{"compound": "In2Al3As4P", "space_group": "R3m", "method": "PBEsol", "remark": "without LO-TO splitting", "highest phonon wavenumber at q = 0 (without LO–TO splitting) [cm^-1]": 383}
{"compound": "Ta3Hg intermetallic", "space_group": "Pm-3n", "method": "r2SCAN", "remark": "without LO-TO splitting", "highest phonon wavenumber at q = 0 (without LO–TO splitting) [cm^-1]": 211}